formula; space group; functional; formation energy [eV per atom]
Sr3Th2ZrAs6; C2/m, No. 12; r2SCAN+rVV10; -1.52